First-principles data

* Cu6MoNb (P4/mmm): MACE-MPA-0 (machine-learned potential) (remark: without LO-TO splitting) ω_max(Γ) 232 cm^-1
* As4Ga5N (I-4): HISS (remark: without LO-TO splitting) ω_max(Γ) 557 cm^-1
* AsCd4P2Rb (R-3m): MS-PBEl formation energy -0.2 eV/atom
* ordered Sn0.25Si0.75 (Pmma), -2% [001] uniaxial strain: rMS-RPBEl V/N 23 Å^3/atom
* Cd3HgBi4As4 (P3m1): MACE-MPA-0 (machine-learned potential) formation energy 0.1 eV/atom
* Nb2TiSiC4 (P3m1): DFT-r2SCAN minimum optical phonon frequency ω_min at the Γ point (imaginary modes negative) 87.73 cm^-1
* alpha-VIr (Cmmm), -1.5% uniaxial strain along [100], other dimensions held: DFT-HSE06 minimum optical phonon frequency ω_min at the Γ point (imaginary modes negative) 131.8 cm^-1
* BaPo (Fm-3m): r2SCAN+D4 low-frequency dielectric constant 12
* Ba2MgSeO6 (Fm-3m): DFT-PBEsol calculated band gap 0.9 eV
* molybdenum dinitride (P6_422): DFT-PBEsol (remark: doubtful) low-frequency dielectric constant 55
* Al2Ba2Se5 (P-3m1): rVV10 polycrystalline shear modulus in the Voigt-Reuss-Hill approximation 8.79 GPa, VRH Young's modulus 24.59 GPa, C11 40.59 GPa, C12 37.12 GPa, C13 35.86 GPa
* Ba4H4ICl3 (I4mm): DFT-PBEsol hole eff. mass (directional harmonic avg.) 1.038 m₀, polycrystalline shear modulus in the Voigt-Reuss-Hill approximation 15.34 GPa, VRH Young's modulus 39.95 GPa, C11 63.31 GPa, C12 20.94 GPa
* Ag2CoO2S2Sr2 (I4/mmm): MACE-MPA-0 (machine-learned potential) minimum optical phonon frequency ω_min at the Γ point (imaginary modes negative) 30.36 cm^-1
* ZrSn2Se4Te2 (P3m1), -0.75% biaxial strain in the (0001) plane: r2SCAN+D3(BJ) V/N 28 Å^3/atom
* CuORb (I4/mmm): HSEsol calculated band gap 2.7 eV
* Na3TaSSe3 (R3m), on the lattice of Ag3TaSSe3: DFT-HSE06 calculated lowest direct band-gap energy E_dir 3.756 eV
* BaLaP2Pd2 (C2/m): r2SCAN-L electronic density of states near the Fermi level (within about 0.4 eV) 0.298 states/eV per atom
* CaCo3B (Pm-3m): DFT-HSE06 electronic density of states near the Fermi level (within about 0.2 eV) 0.291 states/eV per atom, spin polarization near the Fermi level -20.85 %, max. atomic spin moment ms 2.163 μ_B
* MgSnGe2O6 (R3): DFT-HSE06 calculated band gap 4.0 eV
* ordered Al0.5In0.5Pt (Pmm2): BEEF-vdW V/N 19 Å^3/atom
* GaInSTe (P-3m1), -1.5% biaxial strain parallel to (0001): PBEsol+D3 strain energy 3.561 meV per atom, average in-plane stress (tensile positive) -1.331 GPa
* As5B2In3 (R3m): DFT (LDA) formation energy 0.2 eV/atom
* SnTe2 (Pnnm): optPBE-vdW V/N 38 Å^3/atom
* Li2ThBr2I4 (C2/m): DFT-HSE06 calculated band gap 4.0 eV
* MgS3Zn2 (P3m1), at 1 GPa: DFT-HSE06 calculated band gap 3.6 eV
* Al2InIr3Ru3Zr3 (Imm2): MACE-MPA-0 (machine-learned potential) bulk modulus K 208 GPa
* ordered GaAs0.4Sb0.6 (R-3m), in the In5As2Sb3 lattice: DFT-PBEsol minimum optical phonon frequency ω_min at the Γ point (imaginary modes negative) -26.67 cm^-1
* CPbSi6 (P3m1): DFT-HSE06 calculated band gap 0.0 eV
* Sc4Cu3 (R-3m), on the lattice of Sc4Ir3: DFT-r2SCAN mean distance to the closest neighbouring atom 2.749 Å, mean distance d_avg of the 8 nearest atoms from the Cu site 2.779 Å
* As3S6Sc (R3m): HSE06+D3(BJ) calculated lowest direct band-gap energy E_dir 1.434 eV, hole eff. mass (directional harmonic avg.) 0.759 m₀
* Mg2GeSn (I4/mmm): HISS+SOC electronic density of states near the Fermi level (within about 0.2 eV) 0.312 states/eV per atom, Fermi velocity averaged over the Fermi surface 12.84 10⁵ m/s
* CsVBr6 (C2/m): DFT-HSE06 calculated lowest direct band-gap energy E_dir 1.387 eV